With PBEsol, with HSE06's band energies, we obtain for BaSi7P10 (P1, #1) an acoustic phonons' share of the electrons' resistance, to the nearest 5% of 25 %, a momentum relaxation time of electrons of 40 fs, an electron mobility from full matrix elements, along the best axis of 270 cm²/(V s), a size of the Seebeck coefficient with 10¹⁸ electrons per cm³, by that model of 380 μV/K, an electrons' density-of-states mass on HSE06's bands of 0.48 mₑ and a size of the Seebeck coefficient with 10¹⁸ holes per cm³, by that model of 540 μV/K.
With PBEsol, with HSE06's band energies, we obtain for Al2SbAs (P-4m2) an acoustic phonons' share of the electrons' resistance, to the nearest 5% of 10 %, a momentum relaxation time of electrons of 210 fs, an electron mobility from full matrix elements, along the best axis of 1700 cm²/(V s), a size of the Seebeck coefficient with 10¹⁸ electrons per cm³, by that model of 240 μV/K, an electrons' density-of-states mass on HSE06's bands of 0.20 mₑ and an electron mobility in the basal plane, where the crystal is tetragonal, trigonal or hexagonal of 1700 cm²/(V s).